First-principles data

* TaSi2C3 [Imm2]: rSCAN average DOS within approximately ±0.2 eV of the Fermi level 0.347 states/eV per atom
* CrB-type SrSi [Cmcm]: PW91 average DOS within approximately ±0.2 eV of the Fermi level 0.377 states/eV per atom, mean magnitude of the group velocity on the Fermi surface 3.861 10⁵ m/s
* CuGaC [F4̄3m]: PET-OMAD-S (machine-learned potential) cell volume per atom 11.0 Å³ per atom
* ordered CdS₀.₂Se₀.₈ [I4̄m2]: PET-OMAD-S (machine-learned potential) (remark: without LO-TO splitting) highest phonon wavenumber at q = 0 (without LO–TO splitting) 257 cm-1
* cubic WO₃, +2% (110) biaxial strain: CHGNet 0.3.0 (machine-learned potential) (remark: without LO-TO splitting) highest phonon wavenumber at q = 0 (without LO–TO splitting) 551 cm-1
* Li₂AgSb [Cmcm], +2.4% (001) biaxial strain: PBE calculated electronic band gap 0.21 eV
* wurtzite InP: PBEsol Debye temperature (elastic) 292.7 K [measured: InP (F-43m): Debye temperature = 425 K (quoted as acoustic-phonon Debye temperature, approximate)]
* AgBiO₂ [P4mm]: PBEsol unit-cell edge length a 4.039 Å, crystal density 9.703 g/cm³, mean nearest-neighbor separation 2.273 Å